Calculated properties

borazine (BNH2), under 0.5 GPa pressure
functional: r2SCAN+D3(BJ)
volume change: -4.459 %